DFT results

AuCu₂Pd₃Sn₈ in Pm; r2SCAN; formation energy: -0.22 eV per atom
AuCuMgY in F4̄3m, (110) facet, 4.7 Å thick film; PBEsol; density of states within about 0.2 eV of the Fermi level: 0.955 states/eV per atom
CoCu₅Ni₂ in Pm, neutral missing copper atom (next to 10 Cu and 2 Ni), 32-atom cell, chemical potentials of the pure elements; PBEsol; formation energy: 1.39 eV
Bi₂Sb₂Sc₂Te₉ in Cm, 2D form, layer number N = 1; r2SCAN+D3(BJ); electron affinity: 4.18 eV
NiPdTaTe₃, neutral missing tantalum atom in a sheet, 36-atom cell, chemical potentials of the pure elements; PET-OMat-S (machine-learned potential); formation energy: 2.46 eV
PPd₅Sn in P4/mmm, indium substitutional on tin, 1/4 substitution; LDA (remark: doubtful: it includes the strain energy of another functional's geometry); substitution energy: -0.16 eV
KAlS2 in C2/c; r2SCAN; onset of strong absorption (10 per μm): 5.058 eV; reflectance at 589 nm: 10.95 %; refractive index at 589 nm: 1.989; extinction coefficient at 589 nm: 0.000; refractive index at 193 nm: 2.644; extinction coefficient at 193 nm: 1.150
BrClHNa in Cm; PBEsol; electron effective mass: 0.40 electron masses
Ti3Ir2NiInAl2 in Amm2; HSE06; density of states within about 0.2 eV of the Fermi level: 0.104 states/eV per atom
Se₅Sr₄Te₃ in P1; PBEsol; volume: 30.7 Å³ per atom
Co₅Mn₃Ni₂ in P4/mmm, (110) facet, 6.9 Å thick film; r2SCAN (remark: not the ground state); calculated band gap: 0.00 eV
Fe₂S₂Tl in I4/mmm, (100) facet, 7.3 Å thick film; HSE06; calculated band gap: 0.00 eV